Computed values

Compound	Symmetry	System	Functional	Remark	Result
hexagonal AsBaLi	P-6m2, no. 187	(0001) plane strained biaxially by +1.2%	DFT (r2SCAN)	-	strain energy 1.923 meV per atom; mean in-plane normal stress in the tension-positive convention 1.105 GPa
hexagonal GaNi6Sn	P-6m2, no. 187	(0001) plane strained biaxially by +1.2%	DFT-PBE	-	strain energy 2.835 meV per atom; mean in-plane normal stress in the tension-positive convention 3.453 GPa
SrTiO3	P4/mbm	-0.8% biaxial strain in the (110) plane	rigid-ion Morse (force field)	-	strain energy 1.285 meV per atom; mean in-plane normal stress in the tension-positive convention -2.142 GPa
rhombohedral Al4AsP3	R3m, no. 160	sheared by +6.75% between the [1-100] and [0001] axes	GFN1-xTB (tight binding)	-	strain energy 9.887 meV per atom; tangential stress 2.233 GPa
rhombohedral Hg4SeTe3	R3m, no. 160	(0001) plane strained biaxially by -1.5%	DFT-PBEsol	-	strain energy 3.668 meV per atom; mean in-plane normal stress in the tension-positive convention -1.175 GPa
Bi2Pd	I4/mmm	-3.6% uniaxial strain along [110]	DFT (LDA)	doubtful	strain energy 5.908 meV per atom
monoclinic AlPS2Te2	C2, no. 5	(001) plane strained biaxially by +3%	PBE+D3(BJ)	-	strain energy 1.695 meV per atom; mean in-plane normal stress in the tension-positive convention 0.285 GPa
trigonal SSeZn2	P3m1, no. 156	-4.5% biaxial (0001) strain at constant perpendicular cell length	Stillinger-Weber (force field)	-	strain energy 66.66 meV per atom; mean in-plane normal stress in the tension-positive convention -14.24 GPa